hexafluoroacetylacetone (enol) adsorbed on AlN(0001), with NH2 on three in four of the top Al atoms and NH3 on the rest (coverage 1.00 per nm², intact) was studied in rev-vdW-DF2//r2SCAN+rVV10 (remark: not checked against measurements; the slab has an unscreened polarization field; at best metastable, as a reacted form is lower in r2SCAN+rVV10), where its E_ads (negative for stable adsorption) equals -0.57 eV.

Within rev-vdW-DF2//r2SCAN+rVV10, GeEt4 adsorbed on α-cristobalite SiO2(101) with 4.9 single silanols per nm² (coverage 0.61 per nm², intact) (remark: the same calculation in r2SCAN+rVV10 missed its lab check) is found to have an E_ads (negative for stable adsorption) of -0.53 eV.

Within optB88-vdW//rev-vdW-DF2, cyclo[CH(SiCl₃)CHCHCHCH]* on Si-terminated C54-TiSi₂(111) (remark: the same calculation in rev-vdW-DF2 missed its lab check) is found to have an adsorption energy (negative values indicate binding) of -0.90 eV and a formation energy relative to HCl(g), SiH₄(g), CH₄(g) and H₂(g) of 2.42 eV.

Within vdW-DF2, NO on TiN(111) covered by a full layer of O at the positions the next N atoms would take (molecular adsorbate, areal density 1.08 nm⁻²) (remark: not checked against measurements; an idealized termination; a bond of the surface opens) is found to have an E_ads (negative for stable adsorption) of -1.59 eV.

HCl adsorbed on Si0.5Ge0.5(100)-(2×1), with one H on each dimer atom (coverage 0.82 per nm², intact) was studied in rev-vdW-DF2//r2SCAN+rVV10 (remark: not checked against measurements; one random arrangement of the alloy), where its E_ads (negative for stable adsorption) equals -0.19 eV.

Within HSE06-D3//r2SCAN+rVV10, NH₂ adsorbate on a hydroxylated Y₂O₃(111) surface (bixbyite structure) with a bridging OH coverage of 3.1 per nm² (molecular adsorbate, areal density 0.52 nm⁻²) (remark: not checked against measurements) is found to have an E_ads (negative for stable adsorption) of -0.73 eV.

TiCl4 adsorbed on bare InP(110) (coverage 0.68 per nm², intact) was studied in rev-vdW-DF2//r2SCAN+rVV10 (remark: the same calculation in r2SCAN+rVV10 missed its lab check), where its E_ads (negative for stable adsorption) equals -1.01 eV.

the BHCl₂/Rh(111) adsorption system was studied in optB88-vdW//rev-vdW-DF2 (remark: the same calculation in rev-vdW-DF2 missed its lab check), where its adsorption energy (negative values indicate binding) equals -1.62 eV and its formation energy referenced to gas-phase HCl, BH₃ and H₂ equals -3.40 eV.